Computed values

β-Si3N4(0001) with 6.0 F and 6.0 NH per nm², N atom (in C6H18N3Zr; bonded to 2 C and Zr; one of 3 alike) of reacted Zr(NMe2)4 (split into C6H18FN3Zr (with F from the slab, with no bond to the surface) and C2H6N (on Si)), coverage 0.67 per nm² by HSE06 ΔSCF on r²SCAN+rVV10 geometries (remark: its lab check passed, but had no case like this; other products may be lower) → N 1s binding energy (referenced to the vacuum level of the adsorbate-free surface, calibrated to one measured line) 403.31 eV, binding energy offset of the nitrogen 1s photoemission peak from the substrate's own peak 0.52 eV
HfO<sub>2</sub> (amorphous, 6.7 surface F per nm²), N atom (bonded to 3 Si, and to Hf of the surface) of intact adsorbed trisilylamine, adsorbed at a surface density of 0.84 × 10¹⁴ per cm² by HSE06 ΔSCF on r²SCAN+rVV10 geometries (remark: its lab check passed, but had no case like this; one small patch, and a learned potential made the glass; the surface is metastable, as it has a lower form) → N 1s binding energy (referenced to the vacuum level of the adsorbate-free surface, calibrated to one measured line) 404.60 eV